Simulation summary

amorphous In-Ga-Zn-O (In:Ga:Zn = 1:3:6), nearest metal to an H on metal at an O vacancy holding one H (charge +1) / HSE06 ΔSCF on r²SCAN geometries (remark: not checked against measurements; a learned potential made the glass; without the cell's charged background, about 0.2 eV higher per unit of positive charge; some sites include a lasting rearrangement of the glass) / core-level Ga 2p binding-energy shift (relative to its element's mean in the defect-free film, mean over 8 sites where that is Ga) 0.20 eV / core-level Ga 2p binding-energy shift (relative to its element's mean in the defect-free film, lowest of 8 sites where that is Ga) -0.20 eV / core-level Ga 2p binding-energy shift (relative to its element's mean in the defect-free film, highest of 8 sites where that is Ga) 0.47 eV
amorphous oxide of Ga and Zn in the atomic ratio 1:2, Ga atom (neighbours O at 1.81, 1.86 and 1.87 Å; nearest metal Ga at 2.88 Å; 1.9 Å from the defect) at an O vacancy (charge +1; the missing O was bonded to 3 Ga; nearest metals Ga at 1.6 Å, Ga at 1.9 Å, Ga at 2.4 Å, Zn at 3.5 Å and Zn at 3.7 Å) / r²SCAN (remark: not checked against measurements; a learned potential made the glass; this method's Ga and In couplings were 30 to 70% too small in two measured radicals; the isotropic part lacks core polarization; this form is never the stable one in HSE06) / isotropic ⁶⁹Ga hyperfine coupling 830 MHz / principal ⁶⁹Ga hyperfine value (smallest in size) 775 MHz / principal ⁶⁹Ga hyperfine value (middle in size) 780 MHz / principal ⁶⁹Ga hyperfine value (largest in size) 937 MHz
single gas-phase pair of neutral O and Sn atoms, lowest electronic state found, relative to the separated-atom limit / scalar-relativistic Hartree-Fock (remark: not checked against measurements) / interaction energy (0.5 Å apart) 823.4 eV / interaction energy (0.6 Å apart) 462.1 eV / interaction energy (0.7 Å apart) 272.0 eV / interaction energy (0.8 Å apart) 166.7 eV / interaction energy (0.9 Å apart) 105.6 eV / interaction energy (1 Å apart) 68.24 eV
oxygen vacancy (V_O) close to the interface between amorphous HfO$_2$ and amorphous InGaZn$_4$O$_7$, 1.8 Å into the amorphous InGaZn4O7 from interface 1, total charge +1, reaction: H in the O vacancy → the vacancy + H on a nearby anion / HISS (remark: one path at one site in one model; more than one step, with one saddle converged; not checked against measurements) / forward barrier 1.53 eV
CHCCH adsorbate on the silicon-terminated (111) face of CoSi$_2$ already covered by 16.1 additional silicon atoms per square nanometer, 1.12 nm² surface supercell / optB88-vdW//rev-vdW-DF2 (remark: the same calculation in rev-vdW-DF2 missed its lab check on clean surfaces) / formation energy (against CH4(g) and H2(g)) 4.35 eV / change in adsorption energy from the clean surface (positive if weaker) 0.08 eV
single gas-phase pair of neutral K and As atoms, lowest-lying state found, unrestricted orbitals / scalar-relativistic r²SCAN / net number of unpaired spins (1.8 Å apart) 0.00 / net number of unpaired spins (2 Å apart) 0.00 / net number of unpaired spins (2.2 Å apart) 2 / net number of unpaired spins (2.4 Å apart) 2 / net number of unpaired spins (2.6 Å apart) 2
one CO molecule interacting with a free-standing graphene sheet with a naphthalene-shaped ten-atom vacancy whose 8 edge atoms are each bonded to one H atom, transition-state structure for through-plane transport / r²SCAN+rVV10 / harmonic wavenumber of the guest with the sheet held still (highest mode) 2163 cm-1 / harmonic wavenumber of the guest with the sheet held still (2nd highest mode) 158 cm-1 / harmonic wavenumber of the guest with the sheet held still (3rd highest mode) 132 cm-1
Si-I, point defect Se$_{\mathrm{Si}}$, net magnetization 1 μB (q = +1), 0 μB (q = 0) / r²SCAN (remark: such values missed their lab check) / emission width at 0 K (electron capture at charge +1) 0.06 eV / emission width at 0 K (hole capture at charge 0) 0.06 eV
amorphous Al$_2$O$_3$ surface at a coverage of 7.2 F atoms per nm², C atom (bonded to 3 H and C; one of 4 alike) of intact adsorbed SiH3(NiPr2), coverage = 0.90/nm2 / PBEsol ΔSCF on r²SCAN+rVV10 geometries (remark: not checked against measurements; one small patch, and a learned potential made the glass; the surface is metastable, as it has a lower form; a bond of the surface opens) / core-level C 1s binding-energy shift (relative to C bonded to 3 H and C in gaseous SiH3(NiPr2)) 0.79 eV
bare Au(111), ordered monolayer of the carboxylic acid C9H18O2 (R-COOH → RCOO* + ½ H2, R = octyl), 5.49 molecules per nm², 2 per cell / optB88-vdW on rev-vdW-DF2 geometries (remark: not checked against measurements; without the herringbone reconstruction) / reaction energy per molecule (from the uncoated surface and the gas, negative if favourable) -0.75 eV
gaseous C2F6, name: hexafluoroethane / PBE0-D3(BJ)//ωB97X-D3(BJ) / vertical ionization energy 13.86 eV / adiabatic ionization energy 12.14 eV
interstitial H atom in the vicinity of the a-Hf$_{0.5}$Zr$_{0.5}$O$_2$/a-SiO$_2$ interface, depth of 4.5 Å in amorphous Hf$_{0.5}$Zr$_{0.5}$O$_2$ from interface 1, 1 O neighbor(s) in charge state +2, 1 Hf and 1 Zr neighbor(s) in charge state -2, E$_F$ = E$_{VBM}$ of a-Hf$_{0.5}$Zr$_{0.5}$O$_2$, referenced to molecular H$_2$ / HSE (remark: one site in one model; not checked against measurements) / formation energy (charge +2) -3.85 eV / formation energy (charge +1) -3.61 eV / formation energy (charge -2) 9.44 eV
TiN(100) (clean surface), reaction [CH3O]* + Mo(NtBu)2(NMe2)2 → NMe2* + [CH3O]Mo(NtBu)2(NMe2) (Mo(NtBu)2(NMe2)2 = bis(tert-butylimido)bis(dimethylamido)molybdenum) at a full inhibitor layer of trimethoxy(propyl)silane (bound by Si(nPr)(OMe)3 → SiC5H13O2* + CH3O*; 1.7 per nm²), 1.78 nm² surface unit cell / rev-vdW-DF2//r²SCAN+rVV10 (remark: not checked against measurements; a higher saddle may lie on the way; an unconfirmed saddle; its electronic state is in doubt) / activation barrier (from the adsorbed state) 2.02 eV
amorphous SiO2 with 4.1 OH per nm², reaction O-H* + MoO2Br2 → O-MoO2Br* + HBr, 1.45 nm² cell, gas at 10 Pa / transition-state theory on HSE06-D3(BJ)//r²SCAN+rVV10 (remark: r2SCAN+rVV10 missed its lab check on sticking probabilities; one patch of a glass that a learned potential made; the slab has a lower form) / log10 of the net rate per site in s⁻¹, ignoring competing reactions (150 °C) -0.2 / log10 of the net rate per site in s⁻¹, ignoring competing reactions (250 °C) -0.4 / log10 of the net rate per site in s⁻¹, ignoring competing reactions (350 °C) -0.6 / log10 of the net rate per site in s⁻¹, ignoring competing reactions (450 °C) -0.6
amorphous oxide of In and Ga in the atomic ratio 1:1, Ga atom (bonded to 4 O; 1.81 Å from the defect) at an O vacancy (charge 0; the missing O was bonded to 3 In and 1 Ga; nearest metals Ga at 1.8 Å, In at 1.8 Å, In at 2.2 Å, In at 2.5 Å and Ga at 3.3 Å) / r²SCAN (remark: such values missed their lab check; a learned potential made the glass) / quadrupole coupling C_Q of ⁷¹Ga -11.6 MHz / field-gradient asymmetry η 0.70
I adsorbed on the Al-terminated γ-TiAl(110) surface / rev-vdW-DF2 / shortest bond from adsorbate I to surface Al 2.80 Å
5-layer stack of WSe2 in AbA BaB CbC BaB AbA stacking, site order: bottom to top, uppercase = anion / HSE06 on r²SCAN+rVV10 geometries (remark: not checked against measurements) / conduction band minimum relative to the vacuum above (at 0.53 of the way from Γ to K) -3.623 eV / share of the conduction band minimum on layer 1 from the bottom 9 % / share of the conduction band minimum on layer 2 from the bottom 23 % / share of the conduction band minimum on layer 3 from the bottom 35 % / share of the conduction band minimum on layer 4 from the bottom 23 % / share of the conduction band minimum on layer 5 from the bottom 9 %
interstitial H in amorphous In-W oxide (In:W = 14:1), 156-atom sample no. 1, Fermi level at the conduction band minimum, against ½H2 / r²SCAN (remark: a learned potential made the glass; not checked against measurements) / formation energy at the most stable site (charge +1) -1.58 eV / formation energy at the most stable site (charge -1, counting only the hydride at -1) 1.15 eV
cubic ZnSe, point defect Be$_{\mathrm{Zn}}$, charge q = 0, n$_{def}$ = 1×10²⁰ cm⁻³ / r²SCAN + T-matrix and Boltzmann transport (remark: this method missed its lab check; a lower structure may have been missed; this charge state may not be the stable one) / lattice thermal conductivity at 300 K (with only the defect's mass change) 16.2 W/(m K) / lattice thermal conductivity at 300 K (with only the defect's force-constant change) 16.7 W/(m K)
a-In-Zn-O (In:Zn = 1:1) containing an H_i defect / HISS (remark: a learned potential made the glass; not checked against measurements) / standard deviation over samples of the transition level (+1/-1, between each charge's most stable site, counting only the hydride at -1) 0.15 eV
monoclinic (P21/c) Hf$_{0.5}$Zr$_{0.5}$O$_2$ with Al on 12.5% and Ti on 6.25% of cation sites and compensating vacancies on 3.12% of O sites, relaxed lattice parameters and positions (zero stress), one Hf$_{13}$Zr$_{13}$Al$_4$Ti$_2$O$_{62}$ SQS, no configurational averaging / r²SCAN (remark: not checked against measurements) / shortest edge of the pseudocubic cell 5.084 Å / middle edge of the pseudocubic cell 5.109 Å / longest edge of the pseudocubic cell 5.284 Å
CH$_3$CH(CH$_3$)NCHCNC(CH$_3$)CH$_3$(ads) → CH$_3$CH(CH$_3$)NCHCNC(CH$_2$)CH$_3$(ads) + H(ads) on Si-terminated NiSi$_2$(111) / r²SCAN+rVV10//rev-vdW-DF2 (remark: not checked against measurements) / reaction energy (each species adsorbed separately) -0.30 eV
amorphous InGaZnO4 of low density (4.75 g/cm³), O atom (of a hydroxyl; neighbours In at 2.22 Å (which has 5 O), In at 2.27 Å (5 O), In at 2.33 Å (5 O); H at 0.980 Å; 0.98 Å from the defect) at an O vacancy holding two H (charge +2; as one H on metal and a hydroxyl; the missing O was bonded to 2 In, 1 Ga and 1 Zn; nearest metals Ga at 1.9 Å, In at 2.2 Å, In at 2.6 Å, Zn at 2.6 Å and Zn at 3.5 Å) / r²SCAN (remark: such values missed their lab check; a learned potential made the glass) / quadrupole coupling C_Q of ¹⁷O -5.27 MHz / field-gradient asymmetry η 0.73
the gas-phase reaction Al(CH3)ClI → AlCl + CH3I / transition-state theory on r²SCAN-D4//PBE0-D3(BJ) with Lindemann falloff (remark: the same calculation in ωB97M-V missed its lab check on main-group rates; the program warned about an electronic state) / log10 of the rate constant in s⁻¹ (300 °C, in 100 Pa of N2) -21.5
an O vacancy holding two H in amorphous Ga-Zn oxide (Ga:Zn = 2:1), 8 sampled sites that can trap electrons, Fermi level at the conduction band minimum / HSE06 (relaxed in HSE06) (remark: a learned potential made the glass; not checked against measurements) / share of sites whose stable charge is 0 62 % / share of sites whose stable charge is +2 38 %
reaction Al(Me-amd)(CH3)* → Al(CH3)* + Me-amd* on Ni(111), Me-amd: N,N'-dimethylacetamidinate / RPBE//rev-vdW-DF2 / activation barrier from the adsorbed reactant 0.32 eV
free-standing phosphorene monolayer with Ti at one P site / dielectric-dependent range-separated hybrid r²SCAN (remark: a charge is only barely stable) / most stable charge with Fermi level in mid gap 0.00 e / highest stable charge 1 e / lowest stable charge -1 e
the reaction Ni(CH3CH(CH3)NCHCHNC(CH3)CH3)(iPr-dad)* → Ni(iPr-dad)* + CH3CH(CH3)NCHCHNC(CH3)CH3* on Ni/Si-terminated NiSi(111), iPr-dad: 1,4-diisopropyl-1,4-diazabutadiene / harmonic transition-state theory on RPBE//rev-vdW-DF2 (remark: close to its periodic image, so may depend on the cell's size; the barrier may be far too high, as the path may not begin at the reactant's lowest pose; no saddle was found on the path) / log10 of the forward rate constant in s⁻¹ (200 °C) -3.7 / log10 of the forward rate constant in s⁻¹ (300 °C) -1.2 / log10 of the forward rate constant in s⁻¹ (400 °C) 0.6
one Ta atom on a free-standing trigonal-prismatic (1H) MoSe$_2$ monolayer lacking one Se atom in the upper face and the Se atom directly beneath it / r²SCAN+rVV10 (remark: this method missed its lab check) / binding energy (at its deepest site, against the free atom, positive if bound) 6.61 eV / energy relative to the free atom (at the transition state for passing through) -4.62 eV / energy relative to bulk Ta (at its deepest site) 1.70 eV / energy relative to bulk Ta (at the transition state for passing through) 3.69 eV / energy relative to an adatom on the pristine sheet (at its deepest site) -4.09 eV / energy relative to an adatom on the pristine sheet (at the transition state for passing through) -2.11 eV
the gas-phase ligand exchange Co(tmeda)Cl2 + AlH3 → CoH(tmeda)Cl + AlH2Cl, tmeda: tetramethylethylenediamine / PW6B95-D3(BJ)//ωB97X-D3(BJ) (remark: not checked against measurements) / reaction enthalpy at 298 K 21.4 kJ/mol
the second transition state in the aqueous cleavage of the Si-N bond of Si(NHSiH3)(NH2)2-NH2 (a cluster model of silicon nitride) by H3PO4, 3 further explicit waters, etchant at 1 mol/L, associative path; at this point: 2 H transfers / B3LYP-D4/C-PCM / Si-N distance (bond to the leaving group) 1.972 Å / magnitude of the imaginary frequency 715 cm-1
electron-induced loss of a singly charged iodine cation from gas-phase SiHI leaving neutral SiH and 2 free electrons / PBE0-D3(BJ)//ωB97X-D3(BJ) (remark: not checked against measurements) / thermochemical threshold energy at 0 K 13.41 eV